DFT results

hexagonal Pt2Co (P-62m, no. 189), Cu replacing Pt (12-fold site), 1/18 substitution by DFT (PBEsol) (remark: doubtful: the average over energy may be far from the value at the Fermi level itself, and can even change the other way) → spin polarization around the Fermi energy -52.22 %
TiAg2Al (P4/mmm), (110) surface, 6.3 Å film by hybrid DFT (HSE06) → spin polarization around the Fermi energy 24.25 %, largest local magnetic moment (spin contribution) 1.577 Bohr magnetons
cubic InPd2Er (Fm-3m, no. 225), neutral In-on-Pd antisite defect, 32-atom simulation cell by DFT (r2SCAN) → spin polarization around the Fermi energy -64.57 %, largest local magnetic moment (spin contribution) 2.867 Bohr magnetons
CaPdMnGe2 (I-4m2), (100) surface, 4.1 Å film by r²SCAN+rVV10 (remark: doubtful) → spin polarization around the Fermi energy -9.06 %
monoclinic Co5MoTi6 (C2/m, no. 12), Al replacing Co (site 2 of 3), 1/15 substitution by DFT (r2SCAN) → spin polarization around the Fermi energy 52.36 %, largest local magnetic moment (spin contribution) 1.404 Bohr magnetons
trigonal AgCo2Rh (P3m1, no. 156), Ni replacing Co (next to 9 Co and 3 Rh), 1/18 substitution by r²SCAN+rVV10 → spin polarization around the Fermi energy -47.07 %, net spin magnetization integrated over the cell 39.3 Bohr magnetons, largest local magnetic moment (spin contribution) 2.137 Bohr magnetons
tetragonal PdMnYSi2(100) surface (I-4m2, no. 119), 4.0-Å-thick slab by DFT (r2SCAN) (remark: doubtful) → spin polarization around the Fermi energy 52.60 %
monoclinic IrLaO4 (P21/c, no. 14), Ru replacing Ir, 1/4 substitution by DFT (r2SCAN) (remark: doubtful: the average over energy may be far from the value at the Fermi level itself, and can even change the other way) → spin polarization around the Fermi energy -16.29 %
trigonal Cu3NiCo2(11-20) surface (P3m1, no. 156), 4.9-Å-thick slab by hybrid DFT (HSE06) (remark: doubtful) → spin polarization around the Fermi energy 12.49 %
MnNi5 (Cmmm), (100) surface, 7.0 Å film by vdW-DF-cx (remark: doubtful) → spin polarization around the Fermi energy -52.26 %
Ga2Fe2S5, In replacing Fe in a sheet, 1/8 substitution by DFT-LDA (remark: not the ground state) → spin polarization around the Fermi energy -55.85 %, net spin magnetization integrated over the cell 24.69 Bohr magnetons, largest local magnetic moment (spin contribution) 3.103 Bohr magnetons
rhombohedral FeMnBr4 (R-3m, no. 166), neutral Br vacancy defect (next to 3 Fe), 24-atom simulation cell by DFT-LDA → spin polarization around the Fermi energy -99.99 %, net spin magnetization integrated over the cell 35 Bohr magnetons, largest local magnetic moment (spin contribution) 4.753 Bohr magnetons
PdAl2 (Fm-3m), Mn substituting for Pd, 1 in 16 by DFT (r2SCAN) → spin polarization around the Fermi energy -5.97 %, largest local magnetic moment (spin contribution) 3.352 Bohr magnetons
Heusler GaMnCo2 (Fm-3m, no. 225), Pd replacing Co, 1/16 substitution by DFT (PBEsol) → spin polarization around the Fermi energy 57.37 %, net spin magnetization integrated over the cell 33.55 Bohr magnetons, largest local magnetic moment (spin contribution) 2.756 Bohr magnetons
tetragonal AlPt2Mn(110) surface (P4/mmm, no. 123), 8.0-Å-thick slab by DFT (r2SCAN) (remark: not the ground state) → spin polarization around the Fermi energy -10.58 %, largest local magnetic moment (spin contribution) 4.453 Bohr magnetons
D019 SnTi3 (P63/mmc, no. 194), Mn replacing Sn, x_Mn = 16.7% by HISS → spin polarization around the Fermi energy -11.47 %, net spin magnetization integrated over the cell 7.111 Bohr magnetons, largest local magnetic moment (spin contribution) 4.402 Bohr magnetons